Computed values

β-Si3N4(0001) with 6.0 NH2/nm² and 6.0 NH/nm², band of the Si-N stretch of NH2 bonded to Si (mixed with the motion of the slab's own bonds; the higher in wavenumber of 2 such; 2 modes per cell) at the reacting site before the step N-H* + N-Hf(NH2)3* → (N)2Hf(NH2)2* + NH3 (earlier: HfCl4 binds at N-H and loses Cl as HCl, then NH3 replaces the grafted group's Cl with NH2, releasing HCl (three times)), A_cell = 1.5 nm² by rev-vdW-DF2 (remark: not checked against measurements; less sure, as it couples to atoms that were held) -> IR intensity per cell from the dynamic dipole normal to the surface 92 km/mol
amorphous InGaZnO4 surface with 6.9 OH groups per nm², band of the Al-C stretch of CH3 bonded to Al (mixed with the skeletal bend at Al bonded to C and three O; rock of CH3 bonded to Al; one mode per cell) at the reacting site before the step O-AlMe(OiPr)* + H2O → O-Al(OH)(OiPr)* + CH4 (earlier: AlMe2(OiPr) monomer binds at O-H and loses Me as CH4), A_cell = 1.2 nm² by DFT-PBEsol (remark: not checked against measurements; one small patch, and a learned potential made the glass) -> IR intensity per cell from the dynamic dipole normal to the surface 19 km/mol
α-cristobalite SiO2(101) with a single-silanol density of 4.9 nm⁻², band of the bend of OH bonded to Si (mixed with the Si-O stretch of OH bonded to Si; motion of the slab's own bonds; one mode per cell) at the reacting site before the step O-H* + Ir(EtCp)(cod) → O-Ir(cod)* + EtCpH (cod = 1,5-cyclooctadiene), A_cell = 1.6 nm² by DFT-PBEsol (remark: not checked against measurements) -> IR intensity per cell from the dynamic dipole normal to the surface 11 km/mol
Si0.5Ge0.5(100)-(2×1), with one H on each dimer atom, band of the bend of GeH bonded to Ge and two Si (2 modes per cell) at the reacting site before the step Si-H* + HfCl4 → Si-HfCl3* + HCl, 1.2 nm² cell by r2SCAN+rVV10 (remark: not checked against measurements; one random arrangement of the alloy) -> IR intensity per cell from the dynamic dipole normal to the surface 0.3 km/mol
Ge(100)-(2×1), with one SH and one H on each dimer, and every SH on the same side of the row, band of the Ge-S stretch of SH bonded to Ge (2 modes per cell) at the reacting site after the step S-H* + Hf(NMe2)4 → S-Hf(NMe2)3* + HNMe2, 1.3 nm² cell by DFT-PBEsol (remark: not checked against measurements; the product may have lower forms; rough, from few k-points) -> sum of the two in-plane components of the infrared intensity per cell 21 km/mol
clean Mo(110), band of the bend of SiH bonded to four Mo (the lower in wavenumber of 2 such; one mode per cell) at the reacting site before the step SiH2* → SiH* + H* (earlier: SiH4 dissociates at its bond to H, then the fragment gives H to the face), A_cell = 1.1 nm² by DFT-PBEsol (remark: not checked against measurements) -> IR intensity per cell from the dynamic dipole normal to the surface 0.0 km/mol
ZrO2(-111) (monoclinic, clean surface), band of the antisymmetric deformation of CH3 bonded to Si (mixed with the antisymmetric deformation of CH3 bonded to N; 7 modes per cell) at the reacting site after the step SiMe3(NMe2) → SiMe3* + NMe2*, A_cell = 1.3 nm² by r2SCAN+rVV10 (remark: not checked against measurements; the product may have lower forms) -> IR intensity per cell from the dynamic dipole normal to the surface 6.4 km/mol
clean Ru(0001), band of the bend of CH bonded to two C and two Ru (mixed with the bend of CH bonded to two C and Ru; the higher in wavenumber of 2 such; one mode per cell) at the reacting site before the step C5H5* → C5H4* + H* (earlier: Cp is adsorbed alone), A_cell = 1.0 nm² by r2SCAN+rVV10 (remark: not checked against measurements) -> IR intensity per cell from the dynamic dipole normal to the surface 0.6 km/mol
Ir(111), with a quarter layer of O in fcc hollows (2×2), band of the bend of CH bonded to two C and Ru (mixed with the twist of CH2 bonded to two C; C-C stretch of CH bonded to two C and Ru; the 3rd highest in wavenumber of 6 such; 5 modes per cell) at the reacting site after the step Ru(EtCp)2 → C14H17Ru* + H* (Ru(EtCp)2 dissociates at a C-H bond of an ethyl's CH3), 1.0 nm² cell by rev-vdW-DF2 (remark: not checked against measurements; the product may have lower forms) -> IR intensity per cell from the dynamic dipole normal to the surface 0.6 km/mol
otherwise H-terminated Si(111), band of the umbrella of GeH3 bonded to Si (2 modes per cell) at the reacting site after the step Ge2H6(g) → GeH3* + GeH3* (at two neighbouring top atoms (bare Si and bare Si)), A_cell = 1.2 nm² by DFT-PBEsol (remark: not checked against measurements; the product may have lower forms) -> IR intensity per cell from the dynamic dipole normal to the surface 110 km/mol
clean Cu(111), band of the antisymmetric C-H stretch of CH3 bonded to C (the higher in wavenumber of 2 such; one mode per cell) at the reacting site after the step EtSH → SEt* + H* (EtSH dissociates at a bond to H), A_cell = 0.9 nm² by DFT-PBEsol (remark: not checked against measurements; the product may have lower forms) -> IR intensity per cell from the dynamic dipole normal to the surface 0.2 km/mol
hydroxylated α-Al2O3(0001), with 15.3 bridging OH per nm², band of the C-C stretch of CH bonded to two C (mixed with the antisymmetric deformation of CH3 bonded to C; bend of CH bonded to two C; the lower in wavenumber of 2 such; one mode per cell) at the reacting site after the step O-H* + Hf(MeCp)2Me(OMe) → O-Hf(MeCp)2(OMe)* + CH4, 1.4 nm² cell by r2SCAN+rVV10 (remark: not checked against measurements; the product may have lower forms) -> IR intensity per cell from the dynamic dipole normal to the surface 0.0 km/mol
bare Rh(111), band of the symmetric C-H stretch of CH2 bonded to C and Rh (mixed with the antisymmetric C-H stretch of CH3 bonded to C; symmetric C-H stretch of CH3 bonded to C; one mode per cell) at the reacting site after the step ZnEt2 → ZnEt* + Et*, 1.0 nm² cell by DFT-PBEsol (remark: not checked against measurements; the product may have lower forms) -> IR intensity per cell from the dynamic dipole normal to the surface 0.2 km/mol
aminated monoclinic HfO2(001), with 3.8 bridging NH2 and 3.8 bridging OH per nm², band of the antisymmetric N-H stretch of weakly hydrogen-bonded NH2 bonded to two Hf (one mode per cell) at the reacting site after the step N-H* + MoO2Cl2 → N-MoO2Cl* + HCl, 1.1 nm² cell by r2SCAN+rVV10 (remark: not checked against measurements; the product may have lower forms) -> IR intensity per cell from the dynamic dipole normal to the surface 0.2 km/mol
hydroxylated bixbyite Y2O3(111), with 3.1 bridging OH per nm², band of the symmetric Si-C stretch of CH3 bonded to Si (one mode per cell) at the reacting site after the step O-H* + SiMe3(NMe2) → O-SiMe3* + HNMe2, 1.9 nm² cell by DFT-PBEsol (remark: not checked against measurements; the product may have lower forms) -> IR intensity per cell from the dynamic dipole normal to the surface 0.4 km/mol
GaN(10-10), with one NH2 on each top Ga and one H on each top N, band of the bend of NH bonded to three Ga (2 modes per cell) at the reacting site after the step N-H* + SiMe3(NMe2) → N-SiMe3* + HNMe2, 1.0 nm² cell by DFT-PBEsol (remark: not checked against measurements; another conformer than in r2SCAN+rVV10; the product may have lower forms) -> IR intensity per cell from the dynamic dipole normal to the surface 4.0 km/mol